Q: What does the study of adsorption in HSE06 (starting from r²SCAN's structures) give for the (10-10) face of beta-domeykite (tricopper arsenide) in P6_3cm?
A: The HSE06 adsorption energy of S is -0.61 eV.

Task: estimate the the study of adsorption in HSE06 (starting from r²SCAN+rVV10's structures) result for the (0001) face of Ba3GaN3 in P6_3/m.
Answer: HSE06 adsorption energy of S -1.24 eV